{"formula": "α-cristobalite SiO2(101) with 4.9 single silanols per nm²", "case": "band of the Si-O stretch of OH bonded to Si (mixed with the motion of the slab's own bonds; the higher in wavenumber of 2 such; one mode per cell) at the reacting site after the step O-SiH3* + H2O → O-SiH2(OH)* + H2 (earlier: SiH3(NiPr2) binds at O-H and loses NiPr2 as HNiPr2), 1.6 nm² cell", "xc": "r²SCAN+rVV10", "remark": "not checked against measurements; the product may have lower forms", "infrared intensity (per cell, field normal to the surface) [km/mol]": 130}
{"formula": "otherwise H-covered Si(001)-2×1", "case": "band of the Si-Si stretch of SiH3 bonded to Si (mixed with the motion of the slab's own bonds; one mode per cell) at the reacting site after the step Si2H6(g) → Si2H5* + H* (at the two atoms of one dimer (bare Si and bare Si)), 2.4 nm² cell", "xc": "PBEsol", "remark": "not checked against measurements; the product may have lower forms", "infrared intensity (per cell, field normal to the surface) [km/mol]": 0.0}
{"formula": "NH₂/NH-terminated β-Si₃N₄(0001) (6.0 NH₂ nm⁻², 6.0 NH nm⁻²)", "case": "band of the rock of NH2 bonded to two Si (one mode per cell) at the reacting site before the step N-MoF5* + NH3 → N-MoF4(NH2)* + HF (earlier: MoF6 binds at N-H and loses F as HF; one surface proton had also moved), 1.5 nm² surface cell", "xc": "PBEsol", "remark": "not checked against measurements; less sure, as it couples to atoms that were held", "infrared intensity (per cell, field normal to the surface) [km/mol]": 0.9}